First-principles data

Task: estimate the HSE06 result for Ru3Ni2 (Cmmm).
Answer: mean atomic volume 12.2 A^3/atom